monoclinic In₅GaBAlP₈ (#6) by PET-OMAD-S (machine-learned potential) => cell volume per atom 22.1 Å^3/atom